Simulation summary

Within r2SCAN, Ga3La2Ge [#69] is found to have a R at λ = 450 nm of 44 %, a R at λ = 550 nm of 44 %, a R at λ = 633 nm of 57 % and a R at λ = 650 nm of 59 %.
Ni3Sr2P3 [#71] was studied in r2SCAN, where its R at λ = 450 nm equals 40 %, its R at λ = 550 nm equals 47 %, its R at λ = 633 nm equals 45 % and its R at λ = 650 nm equals 46 %.
Zn2Pd9Sb [#123] was studied in r2SCAN, where its R at λ = 450 nm equals 62 %, its R at λ = 550 nm equals 62 %, its R at λ = 633 nm equals 65 % and its R at λ = 650 nm equals 66 %.
Pd4Pt3Ga [C2/m] was studied in r2SCAN, where its R at λ = 450 nm equals 62 %, its R at λ = 550 nm equals 67 %, its R at λ = 633 nm equals 69 % and its R at λ = 650 nm equals 70 %.
Within r2SCAN, In5La3 [#63] is found to have a R at λ = 450 nm of 49 %, a R at λ = 550 nm of 52 %, a R at λ = 633 nm of 54 % and a R at λ = 650 nm of 55 %.
Within r2SCAN, Ti3TaN [Pm-3m] is found to have a R at λ = 450 nm of 52 %, a R at λ = 550 nm of 54 %, a R at λ = 633 nm of 56 % and a R at λ = 650 nm of 57 %.
Within r2SCAN, CoMgLa3 [#221] is found to have a R at λ = 450 nm of 46 %, a R at λ = 550 nm of 57 %, a R at λ = 633 nm of 52 % and a R at λ = 650 nm of 52 %.
Within r2SCAN, Pt4NbCa2Ge3 [#115] is found to have a R at λ = 450 nm of 52 %, a R at λ = 550 nm of 47 %, a R at λ = 633 nm of 47 % and a R at λ = 650 nm of 47 %.
Within r2SCAN, Ir2Th [#227] is found to have a R at λ = 450 nm of 51 %, a R at λ = 550 nm of 63 %, a R at λ = 633 nm of 58 % and a R at λ = 650 nm of 57 %.
Within r2SCAN, PtFe4Ta [#216] is found to have a R at λ = 450 nm of 58 %, a R at λ = 550 nm of 59 %, a R at λ = 633 nm of 59 % and a R at λ = 650 nm of 60 %.
Within r2SCAN, GaAu2Sc2 [#127] is found to have a R at λ = 450 nm of 57 %, a R at λ = 550 nm of 53 %, a R at λ = 633 nm of 55 % and a R at λ = 650 nm of 57 %.
Ga3Tb [#194] was studied in r2SCAN, where its R at λ = 450 nm equals 66 %, its R at λ = 550 nm equals 67 %, its R at λ = 633 nm equals 65 % and its R at λ = 650 nm equals 65 %.
Within r2SCAN, Ca2Pd3Zn [R-3m] is found to have a R at λ = 450 nm of 51 %, a R at λ = 550 nm of 56 %, a R at λ = 633 nm of 61 % and a R at λ = 650 nm of 63 %.
Within r2SCAN, NbBe2 [Fd-3m] is found to have a R at λ = 450 nm of 58 %, a R at λ = 550 nm of 52 %, a R at λ = 633 nm of 53 % and a R at λ = 650 nm of 55 %.
Within r2SCAN, ZnAgPtMg [#216] is found to have a R at λ = 450 nm of 41 %, a R at λ = 550 nm of 79 %, a R at λ = 633 nm of 90 % and a R at λ = 650 nm of 90 %.
Within r2SCAN, Zn4Mg3 [#176] is found to have a R at λ = 450 nm of 85 %, a R at λ = 550 nm of 85 %, a R at λ = 633 nm of 85 % and a R at λ = 650 nm of 85 %.
ErB2C2 [#127] was studied in r2SCAN, where its R at λ = 450 nm equals 21 %, its R at λ = 550 nm equals 25 %, its R at λ = 633 nm equals 47 % and its R at λ = 650 nm equals 47 %.
BiIn2Y [#123] was studied in r²SCAN+rVV10, where its R at λ = 450 nm equals 65 %, its R at λ = 550 nm equals 69 %, its R at λ = 633 nm equals 71 % and its R at λ = 650 nm equals 71 %.
Within r2SCAN, La4AgZn [P4/mmm] is found to have a R at λ = 450 nm of 59 %, a R at λ = 550 nm of 64 %, a R at λ = 633 nm of 62 % and a R at λ = 650 nm of 62 %.
Within r2SCAN, Ga3ZnPd4La2 [#115] is found to have a R at λ = 450 nm of 43 %, a R at λ = 550 nm of 57 %, a R at λ = 633 nm of 61 % and a R at λ = 650 nm of 61 %.
Pt3Rh [#65] was studied in r2SCAN, where its R at λ = 450 nm equals 73 %, its R at λ = 550 nm equals 76 %, its R at λ = 633 nm equals 78 % and its R at λ = 650 nm equals 79 %.
Within r2SCAN, InMg [#51] is found to have a R at λ = 450 nm of 87 %, a R at λ = 550 nm of 81 %, a R at λ = 633 nm of 77 % and a R at λ = 650 nm of 76 %.
Within r2SCAN, Sr2RhCu3Sb4 [P-4m2] is found to have a R at λ = 450 nm of 41 %, a R at λ = 550 nm of 39 %, a R at λ = 633 nm of 51 % and a R at λ = 650 nm of 52 %.
HfNi2Ge [#63] was studied in r2SCAN, where its R at λ = 450 nm equals 51 %, its R at λ = 550 nm equals 54 %, its R at λ = 633 nm equals 52 % and its R at λ = 650 nm equals 53 %.